{"formula": "Mn3V2Si3O12", "sg": "Ia-3d", "xc": "r²SCAN+U", "formation energy from the elements [eV per atom]": -2.66}
{"formula": "BaAl₄Se₇", "sg": "Pc", "xc": "r2SCAN meta-GGA", "formation energy from the elements [eV per atom]": -1.30}
{"formula": "LaMn₄Si₂", "sg": "Cmmm", "xc": "r2SCAN meta-GGA", "formation energy from the elements [eV per atom]": -0.41}
{"formula": "MnCr₂O₈", "sg": "P3̄", "xc": "HSE06+D3", "formation energy from the elements [eV per atom]": -1.36}